| Compound | Space group | Case | Method | Remark | Result |
|---|---|---|---|---|---|
| CaAgAs | P-62m | +0.8% biaxial strain in the (0001) plane | PET-MAD-S 1.6 (machine-learned potential) | without LO-TO splitting | top optical phonon 234 cm-1 |
| trigonal Mo2 Nb2 S1 Se7 | #156 | - | r²SCAN+rVV10 | - | density of states within about 0.4 eV of the Fermi level 0.365 states/eV per atom |